First-principles data

gas-phase ion-pair formation e⁻ + AlMe2(CH2tBu) → AlMe(CH2tBu)⁺ + CH3⁻ + e⁻
functional: B2GP-PLYP-D3(BJ)//ωB97X-D3(BJ)
remark: not checked against measurements
thermochemical threshold energy at 0 K: 9.22 eV

gas-phase ion-pair formation e⁻ + AlMe2(NiPr2) → AlMe2⁻ + NiPr2⁺ (rearranged) + e⁻
functional: r²SCAN-D4//ωB97X-D3(BJ)
remark: not checked against measurements
thermochemical threshold energy at 0 K: 8.21 eV

fragmentation of gaseous Ga(SH)$_{3}$ into Ga(SH)$_{2}$ and SH⁻ upon electron capture
functional: CCSD(T)//ωB97X-D3(BJ)
remark: not checked against measurements
thermochemical threshold energy at 0 K: 1.24 eV

Cl⁺ fragment ion production via e⁻ + TaFCl$_{3}$ → TaFCl$_{2}$ + Cl⁺ + 2e⁻ in the gas phase
functional: B2GP-PLYP-D3(BJ)//ωB97X-D3(BJ)
remark: not checked against measurements; a ground state's spin is unsure
thermochemical threshold energy at 0 K: 17.19 eV

gas-phase dissociative ionization e⁻ + c-C4F8O → C4F7O (SMILES F[C]1OC(F)(F)C(F)(F)C1(F)F) + F⁺ + 2 e⁻, parent molecule: octafluorotetrahydrofuran
functional: PBE0-D3(BJ)//ωB97X-D3(BJ)
thermochemical threshold energy at 0 K: 22.44 eV

gas-phase ion-pair formation e⁻ + Te(tBu)2 → Te(tBu)⁻ + tBu⁺ + e⁻
functional: ωB97M-V//ωB97X-D3(BJ)
remark: not checked against measurements
thermochemical threshold energy at 0 K: 6.74 eV

gas-phase dissociative electron attachment e⁻ + GeCl2(OMe) → GeCl(OMe) + Cl⁻
functional: PBE0-D3(BJ)//ωB97X-D3(BJ)
remark: not checked against measurements
thermochemical threshold energy at 0 K: -1.58 eV

reaction NbFCl$_{4}$(g) + e⁻ → NbFCl$_{3}$⁺(g) + Cl(g) + 2e⁻
functional: PBE0-D3(BJ)//ωB97X-D3(BJ)
remark: not checked against measurements
thermochemical threshold energy at 0 K: 10.93 eV